1. rhombohedral Mg4NiAu2 in R-3m, Au(Ni)^{×} defect, 28-atom supercell, elemental reference states: PET-OMat-S (machine-learned potential) formation energy -0.81 eV
2. tetragonal Ta2Nb2CrN5 in I4mm, (110) surface plane, thickness t = 6.5 Å: r²SCAN (remark: not the ground state; doubtful: the cell's symmetry or starting geometry may have kept it from a lower structure) surface energy 1.49 J/m2
3. scheelite-type CsTcO4 in I41/a, (001) surface plane, thickness t = 13.9 Å: PBEsol electron affinity 3.79 eV
4. tetragonal MgIr4Zn2Ga in P4/mmm, V(Zn)^{×} defect (site 1 of 2), 32-atom supercell, elemental reference states: PET-OMat-S (machine-learned potential) formation energy 2.69 eV
5. monoclinic YNiZn3 in P21/m, (010) surface plane, thickness t = 6.0 Å: HSE06 calculated band gap 0.00 eV
6. FePtPdCu in I-4m2, Pb substituting for Pd, 1 in 8: PBEsol substitution energy 1.56 eV
7. BaAuNiSn2 in P4/nmm, (100) surface, 9.4 Å film: SCAN+rVV10 (remark: doubtful: it includes the strain energy of another functional's geometry) surface energy 0.91 J/m2
8. MnP-type VS, (010) surface plane, thickness t = 4.7 Å: HSE06 (remark: doubtful) ionization potential 4.18 eV
9. PdIn in Pm-3m, Mn substituting for In, 1 in 16: PBEsol+DMFT largest lasting moment of a d shell in the paramagnet 4.007 μB, largest instantaneous moment of a d shell 4.080 μB
10. rhombohedral AgCuF6 in R-3, Zn(Cu) defect, 1/4 substitution: PBE0-1/3 calculated widest gap near the Fermi level 1.825 eV, calculated gap between filled and empty levels 0.000 eV, net spin moment of the cell 1 μB, largest spin moment on one atom 1.342 μB
11. FeSi in Pm-3m, V substituting for Si, 1 in 16: LDA (remark: doubtful: the average over energy may be far from the value at the Fermi level itself, and can even change the other way) density of states within about 0.4 eV of the Fermi level 0.691 states/eV per atom
12. rhombohedral ZnCN2 in R-3m: mBEEF (remark: doubtful) hole mass (harmonic mean over directions) 0.894 m_e
13. tetragonal Pd2CuIn in I4/mmm, (100) surface plane, thickness t = 10.1 Å: r²SCAN surface energy 1.44 J/m2
14. HfAg3 in P4/nmm, neutral Ag vacancy (site 2 of 3), 32-atom cell, Hf-rich: MACE-MPA-0 (machine-learned potential) formation energy 0.60 eV
15. rhombohedral In5NP3As in R3m, (11-20) surface plane, thickness t = 8.1 Å: r²SCAN ionization potential 5.42 eV
16. tetragonal BaMgBiF in P4/nmm: PBEsol formation energy -1.90 eV/atom
17. MgB2, (10-11) film, about 11 Å thick: HSE06 calculated band gap 0.00 eV
18. monoclinic Nb9AlB17 in C2/m, closely spaced dopants: r²SCAN+D3(BJ) density of states within about 0.4 eV of the Fermi level 0.332 states/eV per atom
19. rhombohedral Mo2C in R-3m, (11-20) surface plane, thickness t = 5.9 Å: PBEsol work function 4.09 eV [experiment: Mo2C (phase not stated): work function 4.74 eV]
20. trigonal Rb2LiIrH6 in P-3m1: PBEsol shear modulus (Hill average) 10.04 GPa, Young's modulus (Hill average) 25.09 GPa, elastic constant C11 36.65 GPa, elastic constant C12 12.01 GPa, elastic constant C13 -2.53 GPa
21. tetragonal Mn2AlSi in I4/mmm, (100) surface plane, thickness t = 7.5 Å: r²SCAN surface energy 1.47 J/m2
22. SrPb3S4 in Cmmm, Sb substituting for S (next to 5 Pb and 1 Sr), 1 in 16: r²SCAN (remark: doubtful) net spin moment of the cell 0.407 μB, largest spin moment on one atom 0.144 μB
23. monoclinic MgCd4BeS3Te3 in Cm: AK13 median energy of the optical transitions 6.145 eV
24. tetragonal RuRhNi2Al4 in P4/mmm, Ag(Ru) defect, 1/4 substitution: TM (remark: doubtful: it includes the strain energy of another functional's geometry) substitution energy 1.83 eV
25. tetragonal Ti2Pt9Ge in P4/mmm, Ti(Pt)^{×} defect (site 2 of 4), 24-atom supercell, elemental reference states: LDA (remark: doubtful: it includes the strain energy of another functional's geometry) formation energy -0.07 eV
26. HfSnS4, 2D sheet: HSE06 lattice constant a 6.324 Å, lattice constant b 7.369 Å, height between the outermost atoms 2.907 Å
27. triclinic Ti2Cu2Al11Ga in P1, closely spaced dopants: CHGNet 0.3.0 (machine-learned potential) (remark: doubtful: the cells may differ in a second way, such as a distortion that only some of them made, so their differences needn't come from the stated change) interaction energy of the pair (negative for attraction) -0.025 eV
28. triclinic Pd4Au2Ag in P1, V(Au)^{×} defect (next to 3 Ag, 1 Au and 8 Pd), 28-atom supercell, elemental reference states: r²SCAN formation energy 1.58 eV
29. Sr2Cu, (110) film, about 8 Å thick, with Mg for the outermost Cu: PBEsol work function 2.97 eV
30. tetragonal MoFePtNi in I-4m2, (100) surface plane, thickness t = 5.4 Å: BEEF-vdW work function 4.83 eV
31. orthorhombic BaCu2PdO4 in Ama2: r²SCAN density 7.058 g/cm³, mean distance to the nearest neighbour 2.112 Å, lattice constant a 5.935 Å, lattice constant b 8.311 Å, lattice constant c 8.295 Å, mean distance from Cu to its 4 nearest neighbours 2.069 Å
32. tetragonal ScTe in P4/nmm, (110) surface plane, thickness t = 8.4 Å: HSE06 (remark: doubtful) work function 3.19 eV